Computed values

According to DFT-PBE, Na3SbS4 (I-42m) has a theoretical band gap E<sub>g</sub> of 2.0 eV.
According to optB86b-vdW, PbSn2IF5 (Cm) has a theoretical difference between the minimum direct gap and the fundamental band gap of the freestanding monolayer of 0.34 eV, a depth of the highest occupied state below the vacuum level in an isolated layer of 6.08 eV, a vacuum level offset ΔE<sub>vac</sub> between the two sides of an isolated layer of 1.38 eV, a theoretical ΔE<sub>g</sub> (free-standing 1L − bulk) of 0.18 eV and a total magnetic moment per area of an isolated single layer of 0 μB per nm².
At the hybrid DFT (HSE06) level, tetragonal RbNa<sub>2</sub>SbS<sub>4</sub> (I-42m) shows a theoretical min. direct gap of 3.52 eV.
At the DFT-PBE level, orthorhombic Co<sub>2</sub>Pt<sub>2</sub>Zn (Immm) shows a cell volume per atom of 14 Å³/atom.
At the r2SCAN+rVV10 level, monoclinic LiBeN (P2<sub>1</sub>/c) shows a density of 1.99 g/cm3 and an E<sub>coh</sub> per atom of 4.46 eV atom⁻¹.
At the DFT (r2SCAN) level, hexagonal Ti<sub>8</sub>Sb (P6<sub>3</sub>/mmc) shows a net magnetization of 0.0 μB/atom.
At the r2SCAN+U level, cubic CaNi<sub>3</sub>Mn<sub>4</sub>O<sub>12</sub> (Im-3) shows a net magnetization of 0.3 μB/atom.
According to DFT (r2SCAN), RuCrSr2O6 (P6_3mc) has a cell volume per atom of 12 Å³/atom.
At the r2SCAN+U level, monoclinic potassium hexachlorotungstate(IV) (K<sub>2</sub>WCl<sub>6</sub>) (C2/m) shows a maximum magnetic moment on an individual atom of 1.26 μB, a magnetisation μ<sub>0M</sub> of 0.00 T and an energy advantage of parallel spin alignment over the best alternative arrangement of -2 meV per magnetic atom.
According to DFT (r2SCAN), Y4IrGa12 (Im-3m) has a net magnetization of 0.0 μB/atom.
According to hybrid DFT (HSE06), orthorhombic BeSiO<sub>3</sub> (Pbcm) has a theoretical min. direct gap of 7.74 eV, a density of 2.68 g/cm3 and an energy above the convex hull of competing phases of 22 meV atom⁻¹.
At the DFT-PBE level, NdScSi (I4/mmm) shows a density of 4.92 g/cm3, an energy above the convex hull of competing phases of 9 meV atom⁻¹ and a Fermi-level density of states of 0.90 per eV per atom.